Calculated properties

With DFT-r2SCAN, we obtain for MgCdSSe in No. 156 (-1.6% biaxial strain in the (10-10) plane) a volume of 25.3 Å³/atom.
With PBE+D3(BJ), we obtain for Ga8Te4Se3S in No. 156 a ΔEf of -0.41 eV per atom.
With DFT-PBEsol, we obtain for potassium silver bromide (KAgBr2) in No. 164 (+0.75% biaxial strain in the (0001) plane) a volume of 28.3 Å³/atom.
With DFT-PBE, we obtain for cobalt gallium germanide (Co4GaGe3) in No. 26 (at 6 GPa) a unit-cell edge length a of 3.767 angstrom, a lattice constant b of 11.02 angstrom, a lattice constant c of 4.935 angstrom, a crystallographic density Dx of 8.485 g/cm^3, a nearest-neighbor distance averaged over all atoms of 2.371 angstrom and a smallest first-neighbour distance of gallium of 2.373 angstrom.
With WC, we obtain for CsCl-type NiAl (at 3 GPa) a calculated VBM–CBM gap of 0.00 eV. As measured, NiAl (CsCl structure, Pm-3m) at ambient pressure has a band gap of 0 eV (metallic, no gap).
With PBE+U, we obtain for Sr2VGe2O8 in P4bm a ΔEf of -2.64 eV per atom.
With DFT-PBE, we obtain for mercury zinc selenide (HgZnSe2) in No. 156 a volume of 27.1 Å³/atom.
With DFT-PBE, we obtain for gallium scandium indium nitride (GaScInN3) in No. 156 (remark: without LO-TO splitting) a highest-frequency Γ mode without LO–TO splitting of 599 cm^-1.